Simulation summary

Crystal	System	Theory	Remark	Result
added Ni atom in a-SiO2	+2 charge state, Fermi level at the middle of the gap, averaged over supercells using the most stable site in each	r2SCAN+rVV10 on r2SCAN geometries	not checked against measurements; a learned potential made the glass	formation energy with μ_Ni = E(bulk Ni) 3.99 eV; solution energy with a gas-phase Ni atom as reference -0.85 eV
sinoite (Si2ON2)	Al interstitial	r2SCAN with HSE06 band edges	a lower state may be missing	highest thermodynamically stable charge state 3 e; q_min (lowest stable charge state) -3 e